{"formula": "Mo3 Ni1", "sg": "Pm-3n, cubic", "case": "lattice parameters set to Ta3Ni values", "xc": "HISS", "magnetic moment per atom [μ_B/atom]": 0.10}
{"formula": "Al1 Mn2 Mo1", "sg": "Fm-3m, cubic", "xc": "LAK", "remark": "doubtful", "DOS within ~0.2 eV of E_F [states/eV per atom]": 0.429, "mean magnitude of the group velocity on the Fermi surface [10⁵ m/s]": 3.398, "spin polarization P close to the Fermi level [%]": -27.65, "highest spin moment of any atom [μ_B]": 3.672}